First-principles data

We ran transition-state theory on rev-vdW-DF2//r²SCAN+rVV10 on (1,3-cyclohexadiene)(p-cymene)ruthenium adsorbed on methyl-terminated amorphous SiO2 with residual OH (2.8 Si-CH3 and 1.4 OH per nm²), a model of SiOCH (A = 1.45 nm² per cell) (remark: not checked against measurements; one patch of a glass that a learned potential made; the slab may have a lower form) and found that its k_B T² d ln k_des/dT for molecular desorption at 250 °C is 0.67 eV, its common logarithm of k_des in s⁻¹ for the molecularly adsorbed species leaving intact at 150 °C is 11.0 and its common logarithm of k_des in s⁻¹ for the molecularly adsorbed species leaving intact at 250 °C is 12.6.